Simulation summary

At the a calculation of effective masses (r2SCAN on HSE06's structure, without spin-orbit coupling) level, Sr₂CeO₄ (Pbam, No. 55) (remark: or more) shows an electron effective mass in the heaviest direction of 50 m₀. According to r2SCAN meta-GGA, MgBeSn₂P₄ (I-4, No. 82) has a cell volume per atom of 22.3 Å^3/atom. At the r2SCANh level, RuSi₂ (Cmce, No. 64) shows a cell volume per atom of 13.8 Å^3/atom. According to r2SCAN+rVV10, BiSbO₄ (Pnna, No. 52) has a bulk modulus K of 129 GPa. At the r2SCAN, against HSE06's band edges level, the point defect Sb_O in LaYO₂(O₂) (Cm, No. 8) shows a defect donor level below the conduction band edge of 4.08 eV and a depth of the deepest CTL from the closest band edge of 1.44 eV. According to r2SCAN meta-GGA, Pd₅GaAl₂ (I4/mmm, No. 139) has an average energy of a set of vacancies of 0.50 eV. At the a search for surface states (r2SCAN) level, HgGa₄Sb₄Te (R3m, No. 160) (remark: may differ on a face or cut of like energy; a narrow gap among heavy atoms, without spin-orbit coupling) shows a computed extent of unoccupied surface states into the band gap of 0.00 eV, a computed extension of filled surface states into the gap from the valence band edge of 0.00 eV and a computed energy range of the band gap covered by surface states of 0.00 eV. At the r2SCAN meta-GGA level, SmCoGa₄ (Cmcm, No. 63) shows a bulk modulus K of 96 GPa. At the r2SCAN+rVV10 level, the (010) surface of AlSiCN (Pmn21) shows a surface energy γ of 2.56 J m-2. According to HSE06 hybrid DFT, ScSbSe₃ (R3m, No. 160) has a computed E_gap of 1.11 eV. At the r2SCAN meta-GGA level, FeRhSb6 (C2/m) shows a G-modulus of 56 GPa and a tensile modulus of 139 GPa. At the HSE06 hybrid DFT level, ZnSnAsP (I2₁2₁2₁, No. 24) shows a heat of formation of -0.25 eV per atom. At the r2SCAN+U+rVV10 level, CuB₄O₇ (Cmcm, No. 63) shows a bulk modulus K of 234 GPa. At the r2SCAN meta-GGA level, Ca₁₂V₇WO₃₂ (P1, No. 1) shows a bulk modulus K of 86 GPa. At the r2SCAN+rVV10 level, ZrSnSe₄ (0 0 1) (P2/m, No. 10) shows a work function φ of 6.16 eV. At the the study of a defect (r2SCAN+rVV10, against HSE06's band edges) level, the point defect Cuᵢ in BaBi₂O₄ (C2/m, No. 12) shows an E_form (mid-gap Fermi level, growth conditions favoring the defect) of 0.91 eV and an E_f(Cu_i) at E_F = E_VBM + E_g/2 with μ_Cu at its elemental value of 0.91 eV.